First-principles data

compound  case  functional  spin polarisation in the vicinity of the Fermi level [%]  highest spin magnetic moment among all atomic sites [Bohr magnetons]
ZrNiAl-type AlGdPd  (10-10) face, 6.2 Å thick film  PBEsol  -36.33  6.969